{"formula": "ilmenite-type TiNiO₃", "case": "(0001) face, 18.1 Å thick film", "xc": "r2SCAN meta-GGA", "remark": "not the ground state", "ionization potential (IP) [eV]": 7.48}
{"formula": "rhombohedral MoS₂", "case": "isolated sheet, N = 2 layers", "xc": "HSE06@PBE", "remark": "doubtful: the step to a band edge, which was taken from another method's bands, may not hold here", "calculated min. direct gap [eV]": 2.357}
{"formula": "rock-salt TlBr", "sg": "Fm3̄m", "case": "(110) face, 18.6 Å thick film", "xc": "HSE06@PBE", "calculated band gap [eV]": 2.86, "observed": "bulk TlBr (CsCl type, Pm-3m): band gap 2.68 eV"}
{"formula": "IrLaSi₃", "sg": "I4mm", "case": "(100) face, 6.4 Å thick film", "xc": "PET-OMat-S (machine-learned potential)", "E_surf [J/m2]": 1.21}